When interstitial O atom in the vicinity of the a-Al2O3/a-SiO2 interface (z = 0.9 Å into a-Al2O3 (z = 0 at interface 2), nearest bonded atoms 4 Al at q = +2 and 4 Al at q = -2) is calculated with HSE06 hybrid DFT (remark: one site in one model; a metastable level; the defect moves or rebonds away from this site; a charge may be bound only by the small cell; this method missed its lab check), the trap energy E_T − E_V for the 0/-1 transition, with respect to the a-Al2O3 valence band is 1.70 eV, the depth of the (0/-1) defect level below the conduction band edge of amorphous Al2O3 is 3.74 eV, the trap energy E_T − E_V for the 0/-1 transition, with respect to the a-SiO2 valence band is 2.19 eV, the depth of the (0/-1) defect level below the conduction band edge of amorphous SiO2 is 5.28 eV, the trap energy E_T − E_V for the -1/-2 transition, with respect to the a-Al2O3 valence band is 1.15 eV and the depth of the (-1/-2) defect level below the conduction band edge of amorphous Al2O3 is 4.29 eV.